According to r2SCAN, Li<sub>3</sub>LaBi<sub>2</sub> in P-3m1, trigonal has an average net Bader charge per Li atom of 0.86 e, an average net Bader charge per La atom of 1.56 e and an average net Bader charge per Bi atom of -2.07 e.
According to r2SCAN+rVV10, Cs<sub>3</sub>Sn<sub>2</sub>Br<sub>5</sub>Cl<sub>2</sub> in I4/mmm, tetragonal has an average net Bader charge per Cs atom of 0.88 e, an average net Bader charge per Sn atom of 1.20 e, an average net Bader charge per Br atom of -0.70 e and an average net Bader charge per Cl atom of -0.78 e.
According to r2SCAN+rVV10, C<sub>12</sub>H<sub>18</sub>N<sub>2</sub>O<sub>2</sub> in P2<sub>1</sub>/c, monoclinic has an average net Bader charge per C atom of 0.37 e, an average net Bader charge per H atom of 0.03 e, an average net Bader charge per O atom of -1.24 e and an average net Bader charge per N atom of -1.29 e.
At the r2SCAN level, AgIrAsO<sub>6</sub> in P-31c, trigonal shows an average net Bader charge per Ag atom of 1.02 e, an average net Bader charge per Ir atom of 2.14 e, an average net Bader charge per As atom of 2.77 e and an average net Bader charge per O atom of -0.99 e.
At the r2SCAN level, Ti<sub>2</sub>WSn in P4/mmm, tetragonal shows an average net Bader charge per Ti atom of 1.13 e, an average net Bader charge per W atom of -1.21 e and an average net Bader charge per Sn atom of -1.06 e.
At the r2SCAN+U+rVV10 level, CrF<sub>4</sub> in C2/c, monoclinic shows an average net Bader charge per Cr atom of 2.32 e and an average net Bader charge per F atom of -0.58 e.
According to r2SCAN+U, Sr<sub>3</sub>CrSn<sub>2</sub>O<sub>9</sub> in C2/m, monoclinic has an average net Bader charge per Sr atom of 1.64 e, an average net Bader charge per Cr atom of 2.13 e, an average net Bader charge per Sn atom of 2.61 e and an average net Bader charge per O atom of -1.36 e.
At the r2SCAN+rVV10 level, KPdNpSe<sub>3</sub> in Cmcm, orthorhombic shows an average net Bader charge per K atom of 0.82 e, an average net Bader charge per Pd atom of -0.07 e, an average net Bader charge per Np atom of 1.81 e and an average net Bader charge per Se atom of -0.85 e.
According to r2SCAN+rVV10, TlAgGeBr<sub>4</sub> in P2<sub>1</sub>/m, monoclinic has an average net Bader charge per Tl atom of 0.72 e, an average net Bader charge per Ag atom of 0.47 e, an average net Bader charge per Ge atom of 0.97 e and an average net Bader charge per Br atom of -0.54 e.
At the r2SCAN level, MgMnPd<sub>2</sub> in I4/mmm, tetragonal shows an average net Bader charge per Mg atom of 1.59 e, an average net Bader charge per Mn atom of 0.72 e and an average net Bader charge per Pd atom of -1.15 e.
At the r2SCAN level, SnAs<sub>2</sub>O<sub>4</sub> in P2<sub>1</sub>/c, monoclinic shows an average net Bader charge per Sn atom of 1.46 e, an average net Bader charge per As atom of 1.78 e and an average net Bader charge per O atom of -1.25 e.
According to r2SCAN, LiCa2InGe2 in Pnma has an average net Bader charge per Li atom of 0.85 e, an average net Bader charge per Ca atom of 1.36 e, an average net Bader charge per In atom of -0.08 e and an average net Bader charge per Ge atom of -1.75 e.
According to r2SCAN, CaRh in Cmcm, orthorhombic has an average net Bader charge per Ca atom of 1.27 e and an average net Bader charge per Rh atom of -1.27 e.
At the r2SCAN+rVV10 level, C<sub>18</sub>H<sub>18</sub>S<sub>4</sub> in P2<sub>1</sub>/c, monoclinic shows an average net Bader charge per C atom of -0.09 e, an average net Bader charge per H atom of 0.05 e and an average net Bader charge per S atom of 0.15 e.
According to r2SCAN, V<sub>3</sub>WIr<sub>6</sub> in P2<sub>1</sub>/m, monoclinic has an average net Bader charge per V atom of 1.27 e, an average net Bader charge per W atom of 0.85 e and an average net Bader charge per Ir atom of -0.77 e.
At the r2SCAN level, W<sub>2</sub>Ir<sub>9</sub>Pd in P4/mmm, tetragonal shows an average net Bader charge per W atom of 1.39 e, an average net Bader charge per Ir atom of -0.31 e and an average net Bader charge per Pd atom of 0.03 e.
At the r2SCAN level, Y<sub>2</sub>Rh<sub>2</sub>Al<sub>3</sub> in C2/m, monoclinic shows an average net Bader charge per Y atom of 1.62 e, an average net Bader charge per Rh atom of -3.17 e and an average net Bader charge per Al atom of 1.03 e.
According to r2SCAN, Mg<sub>6</sub>GaBi in Amm2, orthorhombic has an average net Bader charge per Ga atom of -1.89 e and an average net Bader charge per Bi atom of -2.27 e.
At the r2SCAN level, Ba<sub>3</sub>Zn<sub>2</sub>Ge<sub>3</sub> in Cmcm, orthorhombic shows an average net Bader charge per Ba atom of 1.17 e, an average net Bader charge per Zn atom of -0.10 e and an average net Bader charge per Ge atom of -1.11 e.
According to r2SCAN, HfTi<sub>4</sub>Ni in P4/mmm, tetragonal has an average net Bader charge per Hf atom of -0.35 e, an average net Bader charge per Ti atom of 0.53 e and an average net Bader charge per Ni atom of -1.46 e.
According to r2SCAN, AmOS in Cmce, orthorhombic has an average net Bader charge per Am atom of 1.98 e, an average net Bader charge per O atom of -1.32 e and an average net Bader charge per S atom of -0.66 e.
At the r2SCAN level, La<sub>5</sub>Sc<sub>2</sub>Mg in I4mm, tetragonal shows an average net Bader charge per La atom of -0.04 e, an average net Bader charge per Sc atom of 0.23 e and an average net Bader charge per Mg atom of -0.27 e.
At the r2SCAN level, CeY2N3 in P-3m1 shows an average net Bader charge per Ce atom of 1.81 e, an average net Bader charge per Y atom of 1.94 e and an average net Bader charge per N atom of -1.89 e.
According to r2SCAN, Sm2Ru2O7 in Fd-3m has an average net Bader charge per Sm atom of 2.22 e, an average net Bader charge per Ru atom of 1.89 e and an average net Bader charge per O atom of -1.18 e.